DFT results

According to r²SCAN, a neutral native gallium interstitial in Ga3NP2 in I-4m2 (calculated in a cell of 30 atoms) has a calculated maximum bandgap in the neighbourhood of the Fermi energy of 0.415 eV and a calculated occupied-unoccupied gap of 0.150 eV.
According to N12, NiSbTe in P213 (remark: doubtful: it includes the strain energy of another functional's geometry) has a heat of formation of -0.3 eV per atom.
According to r2SCAN+D3(BJ)-ATM, a (11-20)-oriented surface of KPF6 in R-3 (14.6 Å thick) has an E_vac − E_CBM of 1.1 eV.
At the GGA-PBEsol level, MnRuNiAl in F-43m shows a density of states N(E) averaged over approximately EF ± 0.2 eV of 0.668 states/eV per atom, a mean Fermi velocity ⟨vF⟩ of 1.578 10⁵ m/s, a spin polarisation of the electronic states near the Fermi level of 72.24 %, a shear modulus (VRH average) of 98.20 GPa, a Hill Young's modulus EH of 254.0 GPa and an elastic modulus C11 of 286.8 GPa.
According to r²SCAN, a (110)-oriented surface of MgGa2 in I4/mmm (10.7 Å thick) has a vacuum work function of 3.8 eV.
According to GGA-PBEsol, NpAsTe in P4/nmm has a net magnetic moment μ of 1.2 Bohr magnetons per atom.
According to r²SCAN, Rb2LiRhBr6 in P-3m1 has an electron band mass of 1.10 m_0.
According to HSE, HfRuNiZn in Pmmm has a density of states N(E) averaged over approximately EF ± 0.4 eV of 0.182 states/eV per atom.